With vdW-DF-C09, we obtain for As<sub>2</sub>P<sub>2</sub>Pd<sub>2</sub>Sr (space group Immm, orthorhombic) a K<sub>0</sub> of 85 GPa.
With r2SCAN0, we obtain for O<sub>8</sub>Sn<sub>3</sub>Ti (space group Immm, orthorhombic) a computed electronic band gap of 5.0 eV.